Calculated properties

alpha-cristobalite SiO2 (101) surface carrying 4.9 × 10¹⁴ single silanols/cm², band of the bend of OH bonded to Al (mixed with the symmetric Al-O stretch of OH bonded to Al; skeletal bend at Al bonded to four O; the higher in wavenumber of 2 such; one mode per cell) at the reacting site before the step Al-O-H* + HfCl4 → Al-O-HfCl3* + HCl (earlier: AlMe3 monomer binds at O-H and loses Me as CH4, then H2O replaces the grafted group's Me with OH, releasing CH4 (twice)), 1.6 nm² per periodic cell | rev-vdW-DF2 (remark: not checked against measurements; less sure, as it couples to atoms that were held) | surface-normal component of the infrared intensity per cell: 1.6 km/mol
gaseous Sc(OMe)3, name: trimethoxoscandium | binary-encounter-Bethe (BEB) theory on G0W0 levels//ωB97X-D3(BJ) (remark: not checked against measurements) | electron-impact ionization rate constant (Maxwellian EEDF, Te = 2 eV): 4.7e-16 m³/s | electron-impact ionization rate constant (Maxwellian EEDF, Te = 3 eV): 3.8e-15 m³/s | electron-impact ionization rate constant (Maxwellian EEDF, Te = 5 eV): 2.4e-14 m³/s | electron-impact ionization rate constant (Maxwellian EEDF, Te = 10 eV): 1.3e-13 m³/s
the gas-phase ligand exchange Co(tmeda)Cl2 + SiH(CH3)3 → CoH(tmeda)Cl + SiCl(CH3)3, tmeda: tetramethylethylenediamine | transition-state theory with Eckart tunneling on PW6B95-D3(BJ)//ωB97X-D3(BJ) (remark: not checked against measurements) | base-10 logarithm of the limiting high-pressure rate constant k∞ in cm³ molecule⁻¹ s⁻¹ at 100 °C: -29.2 | base-10 logarithm of the limiting high-pressure rate constant k∞ in cm³ molecule⁻¹ s⁻¹ at 200 °C: -26.4 | base-10 logarithm of the limiting high-pressure rate constant k∞ in cm³ molecule⁻¹ s⁻¹ at 300 °C: -24.6 | base-10 logarithm of the limiting high-pressure rate constant k∞ in cm³ molecule⁻¹ s⁻¹ at 400 °C: -23.2
monoclinic IGZO in P2/m, magnesium-tungsten pair (Mg_Zn–W_In), Ga and Zn ordered in rows, charge +2, spin 1/2, on the In site with 6 O at a mean 2.19 Å, about C1 symmetry, nucleus: Ga with 5 O at 1.85 to 2.11 Å, 3.63 Å from the atom with the most spin | PBEsol on HSE06 geometries (remark: sensitive to the k-mesh) | CQ(⁶⁹Ga): 19.7 MHz | Voronoi atomic spin population ρ: 0.002 electrons
gas-phase reaction SiHI2N(CH3)2 + HI → SiI3N(CH3)2 + H2 | ωB97X-D3(BJ) | newly formed Si–I bond distance in product 1: 2.41 Å | Mayer bond index for the Si-I bond formed in the first product: 1.18 | first product's Hirshfeld charge on silicon: 0.25 e | new H-H bond length (product 2): 0.76 Å | Mayer bond order of the new H-H bond in the second product: 1.00
hexagonal La2O3 in P-3m1, Hf on La's site next to a vacancy of O, charge 0, spin 1/2, on the O site with 4 La at a mean 2.39 Å, about Cs symmetry, nucleus: La with 6 O at 2.34 to 2.76 Å, 3.86 Å from the atom with the most spin | PBEsol on HSE06 geometries (remark: this charge is never the stable one) | Voronoi atomic spin population ρ: 0.077 electrons
MgZnO2 in Pmc21, Ag on Mg's site, an ordered alloy | HSE06 | emission bandwidth at 300 K for electron capture by a center of charge 0: 0.63 eV
otherwise H-covered Si(110), band of the symmetric Si-H stretch of SiH3 bonded to Si (one mode per cell) at the reacting site after the step Si2H6(g) → SiH3* + SiH3* (at two bonded surface atoms (bare Si and bare Ge)), 1.3 nm² cell | r2SCAN+rVV10 (remark: not checked against measurements; the product may have lower forms) | surface-normal component of the infrared intensity per cell: 5.8 km/mol
fluorinated alpha-phase Al2O3(0001) carrying 5.1 on-top F and 5.1 bridging F per nm², etch step *AlF + *O + HF(g) + H2O(g) → *AlF-F + *O-H + H2O(g), where F is shared with Al (HF splitting its H-F bond over AlF and O, with H2O as the proton's relay), at a site with one Al that starts bonded to O at 1.78, O at 1.80, O at 1.88, O at 1.92, O at 1.97 and F at 1.89 Å, 1.37 nm² cell | HSE06-D3(BJ)//r2SCAN+rVV10 | theoretical electronic band gap of the thin slab prior to the step, with surface states included: 7.61 eV | E_HOMO − E_vac of the slab before reaction: -11.20 eV | vacuum-referenced lowest unoccupied eigenvalue of the slab prior to the step: -3.60 eV
Sb-doped α-Ga2O3 (R-3c) with 3.12% of the Ga sites substituted (1.3×10²¹ cm⁻³), neutral dopants arranged periodically, fixed undoped r2SCAN cell, without spin-orbit interaction | TASK on r2SCAN geometries (remark: not checked against measurements) | doped-to-undoped conduction band velocity ratio at the filling level for one electron per dopant, corrected for supercell band folding: 0.94 | unfolded conduction-band spectral weight at the Fermi level expected for one electron per dopant: 88 % | Sb character of the conduction band at the Fermi level corresponding to one electron per dopant: 2.1 % | wavefunction weight of the undoped conduction band on the replaced atom, at the nominal Fermi level for one electron per impurity atom: 1.7 %
TiSi in Pnma, In migration by the vacancy mechanism, on Si's site, paired with a vacancy of Si, axes b < c < a | RPBE on r2SCAN geometries (remark: the same calculation in r2SCAN missed its lab check) | activation energy for diffusion with a frozen-in vacancy concentration: 2.78 eV
3C-SiC in F-43m, Mn on Si's site, 3C polytype, charge 0, spin 3/2, about Cs symmetry, nucleus: Si with 4 C at 1.85 to 1.89 Å, 3.13 Å from the atom with the most spin | DD-PBE0 on HSE06 geometries (remark: the isotropic part lacks core polarization) | isotropic hyperfine constant a(²⁹Si): -12.4 MHz | silicon-29 dipolar hyperfine coupling constant (A∥ − A_iso)/2: -0.94 MHz
BP (space group F-43m) doped with 6.7×10²⁰ cm⁻³ Ge occupying 1.56% of the B sublattice, neutral dopants arranged periodically, fixed undoped r2SCAN cell, without spin-orbit interaction | HSE06 on r2SCAN geometries (remark: not checked against measurements) | EF relative to the CB edge (undoped host, equal number of excess electrons, jellium countercharge): 0.201 eV
tetragonal titanium trialuminide in I4/mmm, rhodium-for-titanium substitution (Rh_Ti) | r²SCAN (remark: not checked against measurements) | defect formation energy of dissolved Rh, chemical potentials fixed by bulk Rh and bulk Ti: -0.11 eV
α-gallium oxide, interstitial magnesium (Mg_i), net charge +2 e | HSE06 | minimum principal value of the onsite force-constant tensor Φii of the magnesium atom: 14.1 eV/Å² | Mg self-force constant in the principal direction of intermediate stiffness: 14.1 eV/Å² | largest eigenvalue of the on-site force-constant matrix of Mg: 28.1 eV/Å²
rocksalt-structured Al0.75Sc0.25N with 4.17% of its cation sites taken by Ca and 4.17% by Si, unstressed, disorder represented by a single Al32Sc12Si2Ca2N48 quasirandom cell | PBEsol (remark: the same calculation in r2SCAN+rVV10 missed its lab check) | energy difference from the wurtzite phase, E − E_wurtzite: 115.7 meV per formula unit
orthorhombic palladium monosilicide in Pnma, freestanding NW (wire axis ∥ [001], D = 0.86 nm), periodic Pd12Si12 cell of 24 atoms, current parallel to the wire at 300 K, weighted by atomic-sphere projections | r²SCAN (remark: partly reconstructed from the ideal cut) | ballistic conductance projected onto the under-coordinated atoms, normalised to the total: 85.0 %
an O vacancy with added H near the interface of amorphous La2O3 on amorphous SiO2, 0.5 Å into the amorphous La2O3 from interface 1 | HSE06 (remark: one site in one model; shallow levels aren't counted; the passivant doesn't stay bonded at the defect; a nearby site is lower; a lower state of another sort isn't counted; includes a wider rearrangement of the stack) | stable charge state at the a-La2O3 VBM: 3 e | stable charge state with the Fermi level at the conduction band minimum of a-La2O3: -1 e
amorphous In-Zn oxide (In:Zn = 1:2), In atom (bonded to 4 O; to 5 O without the defect; 3.53 Å from the defect) at interstitial H (charge +1; as a hydroxyl; nearest metals Zn at 2.3 Å, In at 2.5 Å, In at 2.6 Å, In at 2.8 Å and In at 2.9 Å) | r²SCAN (remark: such values missed their lab check, which had only other elements; a learned potential made the glass) | ¹¹⁵In nuclear quadrupole coupling constant (C_Q): -155 MHz | asymmetry parameter η of the electric field gradient tensor: 0.44
Al at a Hf site in the (011) twin boundary of the monoclinic HfO2 polymorph, most stable site, charge -1, one solute atom per 1.13 nm² | r²SCAN (remark: no finite-size charge correction; the two grains differ in potential) | minimum Al-O distance from the solute: 1.81 Å | Q_Bader(Al solute): 2.59 e | V_Vor(Al solute): 8.5 Å³
tetragonal tungsten disilicide in I4/mmm, sulfur hopping between interstitial positions, highest saddle point for diffusion in the (001) plane, S coordinated by 2 Si and 3 W | r²SCAN (remark: rough, from a coarse k-mesh) | relaxation volume: 24.7 Å³
NH2O⁻ attack on GeH3-H in water leading to Ge–H cleavage, 3 more waters included explicitly, 1 mol dm⁻³ etchant, proceeds directly with no adduct | r2SCAN-D4/SMD//B3LYP-D4 (remark: this method missed its lab check) | free energy of the pre-reaction complex with respect to the isolated reactants at 25 °C: 22.9 kJ mol⁻¹ | relative Gibbs energy ΔG of the intermediate (bond cleaved, incoming group bound to the central atom, 25 °C, separated reactants as zero): 113.1 kJ mol⁻¹ | ΔG of TS2 vs. separated reactants (H transfer, 25 °C): 109.8 kJ mol⁻¹ | G(product complex) − G(separated reactants) at 25 °C: 15.5 kJ mol⁻¹
cubic nickel disilicide in Fm-3m, interstitial hydrogen (H_i), at 1 bar H2, assuming no compound formation | PBEsol on rescaled r2SCAN geometries (remark: not checked against measurements) | log10 of the hydrogen solubility (atoms per host atom) at 100 °C: -20.5 | log10 of the hydrogen solubility (atoms per host atom) at 400 °C: -13.0 | log10 of the hydrogen solubility (atoms per host atom) at 800 °C: -9.2
gaseous WF5(NiPr2), name: (diisopropylamido)pentafluorotungsten | ωB97X-D3(BJ) | shortest central atom–ligand distance d(W–F): 1.854 Å | longest W(center)–F(ligand) distance: 1.884 Å | tungsten–nitrogen distance: 1.910 Å | minimum F-W-F angle: 86 degrees | maximum F–W–F valence angle: 176 degrees | smallest F–W–N bond angle: 90 degrees